crystal, symmetry, case, theory, E_vac − EF [eV]
(201)-oriented Sc4As3Se surface, Cmmm, -, r2SCAN, 3.7
Pd3Pt2, I4/mmm, (103) surface, r2SCAN, 5.2
(332)-oriented intermetallic BaTl8 surface, I4/mmm, -, r2SCAN+rVV10, 3.4
(110)-oriented intermetallic HfNiAu surface, I4mm, NSP calculation, r2SCAN, 4.5
dysprosium tantalum nitride DyTaN2, Pnma, (014) surface plane, r2SCAN, 3.5
(30-31)-oriented intermetallic Zr4Ti3 surface, P63/m, -, r2SCAN, 3.6
(0001)-oriented Ti10GeSb6 surface, P-31m, -, r2SCAN, 3.6
(100)-oriented A15 Cr3Ir surface, -, -, r2SCAN, 4.3
(011)-oriented intermetallic Sc6MnRu5 surface, Immm, -, r2SCAN, 3.4
(10-10)-oriented intermetallic PdAu6 surface, R-3m, -, r2SCAN, 5.1
(20-21)-oriented α2-Ti3Ga surface, -, -, r2SCAN, 4.1
Ta5GeSi2, I4/mcm, (111) surface, r2SCAN, 4.2
scandium ruthenium boride ScRuB2, Pnma, (210) surface plane, r2SCAN, 4.5
(100)-oriented intermetallic Ca6Ag2Hg surface, Immm, -, r2SCAN, 2.8
TaVW, P4/nmm, (203) surface, r2SCAN, 4.4
scandium cobalt silicide ScCoSi, P4/nmm, (001) surface plane, r2SCAN, 3.3
(110)-oriented intermetallic Mg3Au2Hg surface, P4/mmm, -, r2SCAN, 4.1
(114)-oriented intermetallic Y3Pd12Bi surface, P4/mmm, -, r2SCAN, 4.1
strontium manganese nitride Sr3MnN3, P63/m, (0001) surface plane, r2SCAN, 2.8
(101)-oriented L10 PdZn surface, -, -, r2SCAN+rVV10, 4.8
(114)-oriented intermetallic NiZnAl4 surface, I4/mcm, NSP calculation, r2SCAN, 4.4
(101)-oriented η-Ta2N3 surface, Pnma, -, PBEsol, 5.2
SrCu9Si2, I41/amd, (110) surface, r2SCAN, 3.6
(211)-oriented intermetallic Y2Cu2Ag surface, P4/mbm, -, r2SCAN+rVV10, 3.4
Mo2NiP, P21/m, "(001) surface, no spin", r2SCAN, 3.7
(211)-oriented intermetallic ScMg3 surface, Pm-3m, -, r2SCAN, 3.5
Ti2Si, I4/mcm, (332) surface, r2SCAN, 4.2
tantalum niobium boride Ta2Nb3B6, Cmmm, (101) surface plane, r2SCAN, 4.2
Cu2GeTe3, Imm2, (010) surface, r2SCAN+rVV10, 4.7
(11-20)-oriented intermetallic Zr2ZnAl3 surface, R-3m, -, r2SCAN, 4.2
(11-20)-oriented intermetallic Hf2NbMn8Al surface, P3m1, -, r2SCAN, 3.9
(112)-oriented intermetallic Fe3Co surface, P4/mmm, -, RPBE, 4.1